Computed values

Formula, Space group, System, Functional, Remark, Result
ordered AgGaS₁.₅Se₀.₅, "C2, monoclinic", -, r²SCAN, -, cell volume per atom 22 Å³ per atom
CoCuAl2, P4/mmm, -, PET-OMat-S (machine-learned potential), without LO-TO splitting, highest phonon wavenumber at q = 0 (without LO–TO splitting) 348 cm^-1
Pb₂Rb₂STe₂, "C2/m, monoclinic", -, GGA-PBEsol, -, cell volume per atom 40 Å³ per atom
GeIn₄S₃, "I4/mmm, tetragonal", uniaxially strained by -1% along [100], PET-OMat-S (machine-learned potential), without LO-TO splitting, highest phonon wavenumber at q = 0 (without LO–TO splitting) 195 cm^-1